{"compound": "Ag5Pb2O6", "space_group": "P-31m", "method": "r²SCAN", "shear modulus [GPa]": 18, "elastic modulus [GPa]": 52}
{"compound": "tetragonal calcium bismuth manganese selenide Ca₂BiMnSe₄", "space_group": "No. 123", "method": "r2SCAN+rVV10", "shear modulus [GPa]": 25, "elastic modulus [GPa]": 65}
{"compound": "cubic Au₄Al₃ intermetallic", "space_group": "No. 229", "method": "PBEsol", "shear modulus [GPa]": 34, "elastic modulus [GPa]": 93}
{"compound": "cubic CN₇Ta₈", "space_group": "No. 225", "method": "r²SCAN", "shear modulus [GPa]": 137, "elastic modulus [GPa]": 364}
{"compound": "rhombohedral chromium vanadium oxide CrVO₃", "space_group": "No. 161", "method": "r2SCAN+U", "shear modulus [GPa]": 106, "elastic modulus [GPa]": 275}
{"compound": "Mg4HfS6", "space_group": "C2/m", "method": "r²SCAN", "shear modulus [GPa]": 46, "elastic modulus [GPa]": 113}
{"compound": "triclinic As₄Li₂Na₃NbNiSr", "space_group": "No. 1", "method": "r²SCAN", "shear modulus [GPa]": 26, "elastic modulus [GPa]": 65}
{"compound": "cubic thallium niobium sulfide Tl₃NbS₄", "space_group": "No. 217", "method": "r2SCAN+rVV10", "shear modulus [GPa]": 7, "elastic modulus [GPa]": 19}